DFT results

Compound, System, Method, Remark, Result
Si₃H₈* dissociation into SiH₃SiHSiH₃* and H* on Si-terminated NbSi₂(101̄2) with 16.3 preadsorbed F atoms per nm², cell cross-section 1.53 nm^2, harmonic transition-state theory on r2SCAN+rVV10//rev-vdW-DF2, the same calculation in rev-vdW-DF2 missed its lab check on clean surfaces' barriers; the layer has a lower arrangement that the search missed; the surface itself rearranges; counts from the reactant's rearranged layer; may include a further rebuilding of the surface, "log10(sr) at 300 °C, with sr the reactive sticking coefficient without blocking by the layer -10.4"
the reaction HCOOH* → HCOO* + H* on Mo(110) precovered with 5.3 I per nm², 1.12 nm² cell, harmonic transition-state theory on r2SCAN+rVV10//rev-vdW-DF2, "the same calculation in rev-vdW-DF2 missed its lab check on clean surfaces' barriers; the layer rearranges into a higher form than its reference, and a lower one may exist; any barrier to entering the layer is left out", "log10(sr) at 300 °C, with sr the reactive sticking coefficient without blocking by the layer 0.0"
reaction Ru(hfac)2(CO)2* → Ru(CF3C(O)CC(CF3)O)(hfac)(CO)2* + H* on Ru(0001) precovered with 3.8 CO per nm², "1.59 nm² cell, hfac: hexafluoroacetylacetonate", harmonic transition-state theory on rev-vdW-DF2, "this method missed its lab check on clean surfaces' barriers; the barrier may be too high, as the path starts above the reactants' lowest state; any barrier to entering the layer is left out; may be too fast, as any rise to the separated fragments isn't counted", "log10(sr) at 300 °C, with sr the reactive sticking coefficient without blocking by the layer 0.0"
HI* → H* + I* on CH₂CHCH₂-precovered Rh(111) (3.0 CH₂CHCH₂/nm²), cell cross-section 1.01 nm^2, harmonic transition-state theory on r2SCAN+rVV10//rev-vdW-DF2, the same calculation in rev-vdW-DF2 missed its lab check on clean surfaces' barriers; any barrier to entering the layer is left out; the saddle is mainly another motion than the bond's breaking; the slab's lower magnetic state isn't used, "log10(sr) at 300 °C, with sr the reactive sticking coefficient without blocking by the layer 0.0"
"step SiHCl₃* → SiCl₃* + H* on EtCp-precovered NiSi(111) (Ni/Si termination, 1.9 EtCp nm⁻²)", cell cross-section 1.54 nm^2, harmonic transition-state theory on optB88-vdW//rev-vdW-DF2, "the same calculation in rev-vdW-DF2 missed its lab check on clean surfaces' barriers; any barrier to entering the layer is left out; the saddle is mainly another motion than the bond's breaking; may be too fast, as any rise to the separated fragments isn't counted", "log10(sr) at 300 °C, with sr the reactive sticking coefficient without blocking by the layer -1.2"
the reaction SiCl4* → SiCl3* + Cl* on Si-terminated NiSi2(111) precovered with 13.0 Si per nm², 1.15 nm² cell, harmonic transition-state theory on RPBE//rev-vdW-DF2, the saddle is mainly another motion than the bond's breaking, log10 of the reactive uptake coefficient per gas-surface collision at T = 300 °C -13.4
reaction SiCl4* → SiCl3* + Cl* on Si-terminated PtSi(011) (axes b < a < c) precovered with 5.1 Cl per nm², cell cross-section 1.58 nm^2, harmonic transition-state theory on RPBE//rev-vdW-DF2, "the barrier may be too high, as the path starts above the reactants' lowest state; the layer rearranges into a higher form than its reference, and a lower one may exist", "log10(sr) at 300 °C, with sr the reactive sticking coefficient without blocking by the layer -32.7"
reaction AlH3(N(CH3)3)* → AlH2(N(CH3)3)* + H* on Al/Sc-terminated Al3Sc(111) precovered with 5.2 I per nm², cell cross-section 1.16 nm^2, harmonic transition-state theory on RPBE//rev-vdW-DF2, "may be too fast, as any rise to the separated fragments isn't counted", "log10(sr) at 300 °C, with sr the reactive sticking coefficient without blocking by the layer -7.7"
reaction AlH(CH3)2* → AlH(CH3)* + CH3* on Al-terminated RuAl(100) precovered with 3.1 (Cp) per nm², cell cross-section 1.61 nm^2, harmonic transition-state theory on rev-vdW-DF2, "this method missed its lab check on clean surfaces' barriers; any barrier to entering the layer is left out; no saddle, and the path may rise further", "log10(sr) at 300 °C, with sr the reactive sticking coefficient without blocking by the layer -4.3"
Ir(acac)(CO)₂* → Ir(acac)(CO)* + CO* step on iridium (111) bearing 15.5 Zn per nm², "1.61 nm² cell, acac: acetylacetonate", harmonic transition-state theory on RPBE//rev-vdW-DF2, "may be too fast, as any rise to the separated fragments isn't counted", log10 of the reactive uptake coefficient per gas-surface collision at T = 300 °C -21.2
reaction Co(acac)2* → Co(CH3C(O)CHC(CH2)O)(acac)* + H* on Si-terminated CoSi2(111) precovered with 8.1 H per nm², "1.49 nm² cell, acac: acetylacetonate", harmonic transition-state theory on RPBE//rev-vdW-DF2, "the layer has a lower arrangement that the search missed; may be too fast, as any rise to the separated fragments isn't counted", "log10(sr) at 300 °C, with sr the reactive sticking coefficient without blocking by the layer -17.1"
the reaction IrCl(CO)3* → IrCl(CO)2* + CO* on Si-terminated IrSi(011) (axes b < a < c) precovered with 7.6 Cl per nm², 1.57 nm² cell, harmonic transition-state theory on r2SCAN+rVV10//rev-vdW-DF2, "the same calculation in rev-vdW-DF2 missed its lab check on clean surfaces' barriers; the layer rearranges into a higher form than its reference, and a lower one may exist; may be too fast, as any rise to the separated fragments isn't counted", "log10(sr) at 300 °C, with sr the reactive sticking coefficient without blocking by the layer -1.0"
surface reaction SiH₄_ad → SiH₃_ad + H_ad on Si-terminated MoSi₂(112) (tetragonal phase) in the presence of 16.9 coadsorbed F per nm², cell cross-section 1.24 nm^2, harmonic transition-state theory on rev-vdW-DF2, "this method missed its lab check on clean surfaces' barriers; the layer has a lower arrangement that the search missed; the surface itself rearranges; the layer rearranges into a higher form than its reference, and a lower one may exist; may include a further rebuilding of the surface", "log10(sr) at 300 °C, with sr the reactive sticking coefficient without blocking by the layer -15.8"
reaction Rh(CH2CHCH2)(CO)2* → Rh(CH2CHCH2)(CO)* + CO* on Si-terminated MnP-type RhSi(011) (axes b < a < c) precovered with 3.8 N(CH3)2 per nm², cell cross-section 1.58 nm^2, harmonic transition-state theory on RPBE//rev-vdW-DF2, "may be too fast, as any rise to the separated fragments isn't counted", "log10(sr) at 300 °C, with sr the reactive sticking coefficient without blocking by the layer -23.2"
reaction Ni(CH2CHCH2)(Cp)* → Ni(CH2CCH2)(Cp)* + H* on Ni-terminated δ-Ni2Si(100) (axes b < a < c) precovered with 7.6 H per nm², cell cross-section 1.05 nm^2, harmonic transition-state theory on optB88-vdW//rev-vdW-DF2, "the same calculation in rev-vdW-DF2 missed its lab check on clean surfaces' barriers; the surface itself rearranges; the layer rearranges into a higher form than its reference, and a lower one may exist; only an estimate, as no saddle converged; may be too fast, as any rise to the separated fragments isn't counted", "log10(sr) at 300 °C, with sr the reactive sticking coefficient without blocking by the layer 0.0"
Al(CH₃)₂Cl(ad) → Al(CH₃)₂(ad) + Cl(ad) on Al/Ir-terminated IrAl(110) precovered with 9.8 × 10¹⁴ F atoms/cm², cell cross-section 1.02 nm^2, harmonic transition-state theory on r2SCAN+rVV10//rev-vdW-DF2, "the same calculation in rev-vdW-DF2 missed its lab check on clean surfaces' barriers; the layer has a lower arrangement that the search missed; the saddle has no imaginary mode on a rigid slab; the surface itself rearranges; the layer rearranges into a higher form than its reference, and a lower one may exist; the search may have missed a lower arrangement of the layer; may include a further rebuilding of the surface; may be too fast, as any rise to the separated fragments isn't counted", "log10(sr) at 300 °C, with sr the reactive sticking coefficient without blocking by the layer 0.0"
dissociation of adsorbed SiH₃Cl into SiH₃* and Cl* on Si-terminated TaSi₂(101̄2) bearing 3.9 N(CH₃)₂ per nm², cell cross-section 1.53 nm^2, harmonic transition-state theory on rev-vdW-DF2, "this method missed its lab check on clean surfaces' barriers; the layer rearranges into a higher form than its reference, and a lower one may exist", "log10(sr) at 300 °C, with sr the reactive sticking coefficient without blocking by the layer -10.2"
reaction Al(CH3CH(CH2)CH3)3* → Al(CH3CH(CH2)CH3)2* + CH3CH(CH2)CH3* on Al-terminated θ-CuAl2(001) precovered with 1.1 iPr-amd per nm², "1.83 nm² cell, iPr-amd: N,N'-diisopropylacetamidinate", harmonic transition-state theory on r2SCAN+rVV10//rev-vdW-DF2, "the same calculation in rev-vdW-DF2 missed its lab check on clean surfaces' barriers; the layer rearranges into a higher form than its reference, and a lower one may exist; the barrier may be far too high, as the top wasn't joined to the reactant; any barrier to entering the layer is left out; no saddle, as the path falls straight to the products; may be too fast, as any rise to the separated fragments isn't counted", "log10(sr) at 300 °C, with sr the reactive sticking coefficient without blocking by the layer -4.8"
reaction CoCp2* → Co(cyclo[CCHCHCHCH])(Cp)* + H* on Co/Si-terminated CoSi(100) precovered with 5.1 CH3 per nm², cell cross-section 1.56 nm^2, harmonic transition-state theory on RPBE//rev-vdW-DF2, "any barrier to entering the layer is left out; may be too fast, as any rise to the separated fragments isn't counted", "log10(sr) at 300 °C, with sr the reactive sticking coefficient without blocking by the layer -14.5"
surface reaction SiH₃N(CH₃)₂_ad → SiH₂N(CH₃)₂_ad + H_ad on Si-terminated WSi₂(112) (tetragonal phase) in the presence of 8.0 coadsorbed Cl per nm², cell cross-section 1.24 nm^2, harmonic transition-state theory on optB88-vdW//rev-vdW-DF2, "the same calculation in rev-vdW-DF2 missed its lab check on clean surfaces' barriers; the layer has a lower arrangement that the search missed; the surface itself rearranges; may include a further rebuilding of the surface; may be too fast, as any rise to the separated fragments isn't counted", "log10(sr) at 300 °C, with sr the reactive sticking coefficient without blocking by the layer -14.5"
the reaction AlH(CH3)2* → Al(CH3)2* + H* on Al-terminated γ-TiAl(110) precovered with 8.8 Cl per nm², 1.37 nm² cell, harmonic transition-state theory on rev-vdW-DF2, "this method missed its lab check on clean surfaces' barriers; the layer has a lower arrangement that the search missed; the surface itself rearranges; counts from the reactant's rearranged layer; the top may be too high, as its layer is in a higher form than the reactant's; the search may have missed a lower arrangement of the layer; may include a further rebuilding of the surface; the layer is metastable; any barrier to entering the layer is left out", "log10(sr) at 300 °C, with sr the reactive sticking coefficient without blocking by the layer 0.0"
the reaction SiCl4* → SiCl3* + Cl* on Si-terminated Mo3Si(110) precovered with 11.8 N per nm², 1.35 nm² cell, harmonic transition-state theory on optB88-vdW//rev-vdW-DF2, the same calculation in rev-vdW-DF2 missed its lab check on clean surfaces' barriers; the layer has a lower arrangement that the search missed; the surface itself rearranges; counts from the reactant's rearranged layer; may include a further rebuilding of the surface, "log10(sr) at 300 °C, with sr the reactive sticking coefficient without blocking by the layer -2.2"